First-principles data

- ZnGaAlO4 in Imma: r²SCAN+rVV10 work of adhesion to Ag(001) by r2SCAN+rVV10 1.15 J/m², energy of the interface with Ag(001) by r2SCAN+rVV10 1.82 J/m², wetting ratio with Ag(001) by r2SCAN+rVV10 0.45